At the G0W0@ωB97X-D3(BJ)//ωB97X-D3(BJ) level, gaseous Ti(iPr)Cl3 (name: trichloro(isopropyl)titanium) (remark: not checked against measurements) shows a binding energy of occupied level 7 counted down from the HOMO, degenerate levels counted once of 13.0 eV, a binding energy of occupied level 8 counted down from the HOMO, degenerate levels counted once of 13.4 eV, a binding energy of occupied level 9 counted down from the HOMO, degenerate levels counted once of 14.3 eV, a binding energy of occupied level 10 counted down from the HOMO, degenerate levels counted once of 14.8 eV, a binding energy of occupied level 11 counted down from the HOMO, degenerate levels counted once of 15.6 eV and a binding energy of occupied level 12 counted down from the HOMO, degenerate levels counted once of 16.1 eV.